* ScRuFe<sub>2</sub>C (#123), V<sub>Fe</sub><sup>×</sup> center, supercell of 30 atoms: r2SCAN density of states N(E) averaged over approximately E<sub>F</sub> ± 0.4 eV 0.695 states/eV per atom, spin polarization around the Fermi energy -49.45 %, total spin magnetic moment of the cell 19.74 Bohr magnetons, largest local spin magnetic moment μ<sub>spin</sub> 2.333 Bohr magnetons